DFT results

DFT-r2SCAN gives Sc₃RhO (I4/mcm) a ⟨ε2^inter⟩ (800–2500 nm) of 22.
DFT-r2SCAN predicts that hexagonal Pd2Ge (P-62m) has a ⟨ε2^inter⟩ (800–2500 nm) of 20.